1. monoclinic HfO2(-111) hydroxylated to 2.3 OH/nm² at terminal sites and 2.3 OH/nm² at bridging sites, MoCl5 adsorbed on a full inhibitor layer of aniline (bound by aniline + OH* → C6H6N* + H2O; 4.6 per nm²), 1.31 nm² cell, gas at 10 Pa: transition-state theory on rev-vdW-DF2//r²SCAN+rVV10 (remark: not checked against measurements; with estimated vibrations) log10 of the equilibrium fractional coverage by the intact molecule, ignoring reactions (400 °C) -9.5